According to r2SCAN+rVV10, La₄IrAsSe₂ in P2/m, monoclinic has an absorption of a small sphere in water (400 to 700 nm) of 8.0 μm²/μm³ and an absorption of a small sphere in water (700 to 1350 nm) of 7.4 μm²/μm³.